First-principles data

[r2SCAN's bands with HSE06's correction to the gap (without spin-orbit coupling)] CsLuO2 (P21/m), temperature: 300, carriers: holes, doping: 19: computed Eg of the input bands = 3.30 eV